First-principles data

Compound  Space group  Case  Functional  Remark  Result
orthorhombic Si2CGe  Fmm2, No. 42  (1 0 0) face, 5.2 Å film  r²SCAN  -  mean nearest-neighbor separation 1.899 angstrom; film thickness (nucleus to nucleus) 4.101 angstrom; minimum interatomic distance 1.789 angstrom
tetragonal ReRbO4  I4_1/a, No. 88  (0 0 1) face, 16.2 Å film  HSE  -  mean nearest-neighbor separation 1.928 angstrom; film thickness (nucleus to nucleus) 15.14 angstrom; minimum interatomic distance 1.714 angstrom
La2SSe2  Cmcm  -  BEEF-vdW  doubtful: it includes the strain energy of another functional's geometry  formation energy from the elements -2.1 eV atom⁻¹
NbW3Ni4Ge4  Pm  -  r2SCAN+rVV10  -  formation energy from the elements -0.2 eV atom⁻¹
tetragonal Ni3PtCo  I4mm, No. 107  -  GGA-PBEsol  without LO-TO splitting  ω_max(Γ) 268 cm⁻¹
Sb2SeTe2  P2/m  sheet, 1 layer  r2SCAN+D3(BJ)  -  cleavage energy Ecl 0.3 J m-2
Heusler AlCu2Sc  -  -  LDA (VWN)  -  N(E) within ~0.2 eV of EF 0.403 states/eV per atom; mean Fermi speed 5.591 10⁵ m/s
rhombohedral ZnV7  R-3m, No. 166  neutral Vac_{V} center (next to 7 V and 1 Zn), 32-atom cell, Zn-rich  r²SCAN  -  E_f 2.5 eV
monoclinic ZrLaBa2O6  C2/m, No. 12  neutral V_{Ba} center, 30-atom cell  r²SCAN  -  average outward displacement of the defect's nearest neighbors 0.462 angstrom; maximum host-atom displacement 1.358 angstrom
hexagonal CaSb  P-62m, No. 189  Cd_{Sb} center (site 2 of 2), 1 in 18  GGA-PBEsol  doubtful  substitution energy 0.9 eV
monoclinic FeTlS2  C2/m, No. 12  neutral V_{Fe} center, 32-atom cell  GGA-PBEsol  doubtful: the cells may be in different spin or electronic states, so their differences needn't come from the stated change  N(E) within ~0.4 eV of EF 0.495 states/eV per atom
ZrIn2Ga  I4/mmm  neutral Ga vacancy, 36-atom cell, from the pure elements  r²SCAN  -  E_f 2.0 eV
monoclinic Al2B2Sb3As  Cm, No. 8  -  r2SCAN+rVV10  -  volume per atom 22 Å³/atom
hexagonal PtY2As2  P6_3mc, No. 186  (11-20) face, 8.5 Å film  GGA-PBEsol  -  electron affinity χ 3.8 eV
tetragonal Al4V5  I4/mmm, No. 139  Nb_{V} center (next to 6 Al and 6 V), 1 in 15  r²SCAN  -  a-axis length 8.706 angstrom; c 3.401 angstrom; avg. dopant–NN distance (12 neighbors) 2.764 angstrom; per-atom volume change ΔV/V0 1.567 %
rhombohedral Al2Ga3N2As3  R3m, No. 160  -  r²SCAN  -  N(E) within ~0.2 eV of EF 0.068 states/eV per atom